Computed values

adsorbate-free W(110), surface W atom (bonded to H and 10 W, and to C of the adsorbate; level with the adsorbate-free surface's top heavy atom; one of 3 alike) beside reacted Ti(NMe2)4 (split into C8H23N4Ti (on W) and H (on W)), coverage 0.88 × 10¹⁴ cm⁻²
functional: r2SCAN ΔSCF on r2SCAN+rVV10 geometries
remark: its lab check passed, but had no case like this; other products may be lower
W 4f7/2 XPS peak position on a Fermi-referenced binding-energy scale calibrated with one measured line: 31.20 eV
tungsten 4f7/2 core-electron binding energy shift (ΔCEBE) from the same level in the substrate: -0.20 eV
initial-state part of BE(W 4f7/2) − BE(substrate W 4f7/2): -0.05 eV
W 4f7/2 XPS shift due to final-state effects, measured from the substrate's own peak: -0.15 eV